Within r²SCAN+rVV10, C3H4ON2S [P-1] is found to have an elastic stiffness constant C<sub>24</sub> of 2.1 GPa, an elastic stiffness constant C<sub>25</sub> of 11.0 GPa, an elastic stiffness constant C<sub>26</sub> of -1.6 GPa, an elastic stiffness constant C<sub>34</sub> of -0.8 GPa, an elastic stiffness constant C<sub>35</sub> of 11.0 GPa and an elastic stiffness constant C<sub>36</sub> of 0.6 GPa.